Simulation summary

| Formula | Space group | Case | Theory | Result |
|---|---|---|---|---|
| K4CdCl6 | R-3c | - | a search for hops corrected in HSE06 (with a learned potential, which alone relaxed some or all structures) | Cl vacancy migration barrier along the lowest-energy path (HSE06) 0.317 eV |
| Ba24SnGe7O40 | I-4m2 | - | r2SCANh | enthalpy of formation -2.7 eV/atom |
| Ca7ZnV8O16 | C2/m | - | DFT (r2SCAN) | rigidity modulus 93 GPa; elastic modulus (E) 232 GPa |
| Ho2MgO4 | Fd-3m | ion: Cu, by: interstitial, directions: 1 | r2SCAN (on a learned potential's structures, which DFT didn't relax again where its forces were small, with any size correction from that potential's own relaxations) | lowest energy barrier for long-range migration of interstitial Cu 0.42 eV |
| YZn5 | P6/mmm | - | DFT (r2SCAN) | mass density 6.95 g cm⁻³; signed distance to the hull of all other phases (positive above) -5 meV atom⁻¹; crystal binding energy relative to isolated atoms 2.25 eV/atom; total DOS at the Fermi energy 0.29 per eV per atom |
| Sm3AgN | Imma | neutral N vacancy, N-rich | DFT (r2SCAN) | defect formation energy 3.8 eV |
| Sr2Au3Si | Cm | - | DFT (r2SCAN) | mass density 9.29 g cm⁻³; signed distance to the hull of all other phases (positive above) 34 meV atom⁻¹; crystal binding energy relative to isolated atoms 3.81 eV/atom; total DOS at the Fermi energy 0.48 per eV per atom |
| Cs2KAuGe4 | Pmmn | - | DFT (r2SCAN) | calculated minimum direct band gap 0.97 eV |
| Sc5SbTe5 | C2/m | - | DFT (r2SCAN) | net spin moment 0.0 μB per atom |
| La3GaSe6 | Cmc21 | - | DFT (r2SCAN) | bulk modulus 51 GPa |
| Li2LaGe2 | I4/mmm | - | DFT (r2SCAN) | bulk modulus 50 GPa |
| HfWO4 | Cmmm | - | DFT (r2SCAN) | mass density 9.80 g cm⁻³; signed distance to the hull of all other phases (positive above) 193 meV atom⁻¹; crystal binding energy relative to isolated atoms 7.05 eV/atom; total DOS at the Fermi energy 0.25 per eV per atom |
| Ba6RhPt2 | Pnnm | - | DFT (r2SCAN) | average volume per atom 43 Å3/atom |
| (100)-oriented SrAl4O7 surface | C2/c | - | DFT (r2SCAN) | surface energy γ 1.2 J/m^2 |
| Gd4Te7 | P-4m2 | - | DFT (r2SCAN) | rigidity modulus 29 GPa; elastic modulus (E) 74 GPa |
| NiNb4S8 | P63/mmc | - | DFT (r2SCAN) | average volume per atom 18 Å3/atom |
| Mg5O4(OH)2 | P-3m1 | - | r2SCAN+rVV10 | bulk modulus 102 GPa |
| BaCaCl4 | P2/c | - | r2SCAN+rVV10 | net spin moment 0.0 μB per atom |
| BaSr3Sn4O12 | Pm | - | DFT (r2SCAN) | mass density 6.56 g cm⁻³; signed distance to the hull of all other phases (positive above) 10 meV atom⁻¹; crystal binding energy relative to isolated atoms 5.16 eV/atom |
| Hf36CuSn18P17 | P-3m1 | - | DFT (PBEsol) | net spin moment 0.0 μB per atom |
| (112)-oriented Sm2Ir2Cd surface | Immm | - | DFT (r2SCAN) | surface energy γ 1.1 J/m^2 |
| Y5Mg24 | I-43m | (211) surface | DFT (r2SCAN) | surface energy γ 0.9 J/m^2 |
| Hf4MoN4 | I4/m | - | r2SCAN+rVV10 | rigidity modulus 159 GPa; elastic modulus (E) 397 GPa |
| Ag2ZnSiTe4 | I-4 | - | hybrid DFT (HSE06) | calculated minimum direct band gap 1.52 eV; calculated Eg (with SOC) 1.30 eV |
| Hf2GeN | P63/mmc | - | DFT (r2SCAN) | rigidity modulus 89 GPa; elastic modulus (E) 229 GPa |
| Mg4V2O9 | P-3c1 | - | DFT (r2SCAN) | average volume per atom 10 Å3/atom |
| BiInS | C2/m | - | vdW-DF3-opt2 | average volume per atom 29 Å3/atom |
| BaSi6N8 | Imm2 | start: r²SCAN, carriers: electrons | G0W0@r2SCAN, with spin-orbit coupling where it matters, averaged at 300 K, over all directions | mean G₀W₀ electron effective mass 1.28 m0 |
| LaYO2(O2) | C2/m | - | DFT (r2SCAN) | average volume per atom 15 Å3/atom |
| Ti2CrPd | P4/mmm | - | DFT (r2SCAN) | calculated Eg 0.0 eV |
| HfNbGe | Pnma | - | DFT (r2SCAN) | rigidity modulus 94 GPa; elastic modulus (E) 237 GPa |
| (111)-oriented Zr2CoP surface | P21/m | - | r2SCAN+rVV10 | surface energy γ 1.9 J/m^2 |